Computed values

Task: estimate the DFT-r2SCAN result for sulvanite copper niobium selenide.
Answer: volume per atom 23 Å3/atom